Simulation summary

According to MS2, the (110) surface of TeSe (space group P4/mmm) (11.6 Å film) has a N(E) within ~0.2 eV of EF of 0.502 states/eV per atom.
At the r²SCAN level, the (11-20) surface of SrAlGe (space group P-6m2) (8.6 Å film) shows a ⟨dNN⟩ of 2.761 Å, a film thickness t from the outermost nuclear positions of 6.848 Å and a smallest interatomic separation of 2.446 Å.
According to SevenNet-0 (machine-learned potential), a (112̄0) slab of Ga₂PSb (space group R3m, #160) (film 8.3 angstroms in thickness) has a γ_surf of 0.40 J/m².
According to RPBE, a (100) slab of Al₄GaAs₅ (space group Imm2, #44) (film 8.1 angstroms in thickness) (remark: doubtful: it includes the strain energy of another functional's geometry) has a γ_surf of 0.61 J/m².
According to PBE+D3, a (10-10) film of AuCuSb2 (about 11 Å thick, with In for the outermost Sb) (remark: doubtful) has a N(E) within ~0.2 eV of EF of 0.394 states/eV per atom.
At the PET-MAD-S 1.6+D3(BJ) (machine-learned potential) level, AlSc₄YN₆ (space group Pm, #6) shows a heat of formation of -2.03 eV per atom.
According to TPSS, a neutral Ge-site vacancy (V_Ge) (8-fold site) in C49 hafnium digermanide (hafnium-rich, 30 atoms/cell) (remark: doubtful: it includes the strain energy of another functional's geometry) has an energy of formation of 0.09 eV.
According to MACE-MPA-0 (machine-learned potential), a (111) slab of palladium (film 17.9 angstroms in thickness) has a γ_surf of 1.35 J/m². Measurements on Pd (fcc, Fm-3m) find a mean surface energy of 2.1 J/m².
At the GGA-PBEsol level, a neutral Hf-site vacancy (V_Hf) in C15 W₂Hf (space group Fd3̄m, #227) (tungsten-rich, 24 atoms/cell) shows an energy of formation of 6.12 eV.
According to DFT-LDA, a (110) slab of NiSiAs (space group F4̄3m, #216) (film 3.9 angstroms in thickness) has a N(E) within ~0.2 eV of EF of 0.689 states/eV per atom.
At the PBE+D3(BJ) level, HfZrS3Se (space group P3m1) shows an a of 3.650 Å and a c lattice constant of 11.62 Å.
At the MACE-MPA-0 (machine-learned potential) level, CrZrN2 (space group P4/mmm) shows an atomic volume of 10.7 Å3/atom.
At the rVV10 level, BN (space group P-6m2) shows an a of 2.516 Å, a ρ of 2.267 g cm⁻³, a ⟨dNN⟩ of 1.453 Å and a mean nearest-neighbour (NN) distance of boron for a coordination number of 3 of 1.453 Å. As measured, BN (P-6m2) has a = 2.504, c = 6.661 Å (α, hexagonal). As measured, BN (hexagonal B12) has a density of 2.25 g/cm³ (X-ray density).
At the PBE+D3(BJ) level, S-site P (P_S) in WTaS₂Se₂ (space group P6̄m2, #187) (1 out of 8) shows a N(E) within ~0.4 eV of EF of 0.450 states/eV per atom.
At the r²SCAN level, a (110) slab of GaSc (space group Pm3̄m, #221) (film 9.5 angstroms in thickness) shows a WF of 3.79 eV.
At the GGA-PBEsol level, La-site Hf (Hf_La) (site 1 of 2) in alpha-Al₁₁La₃ (11.1% Hf doping) shows a N(E) within ~0.4 eV of EF of 0.412 states/eV per atom.